Ag8Cd3MnSn3SiTe12S4 (Pm, no. 6) by r2SCAN+rVV10 -> formation energy per atom -0.26 eV per atom
ReHg7P16 (Amm2) by r2SCAN+rVV10 -> formation energy per atom 0.18 eV per atom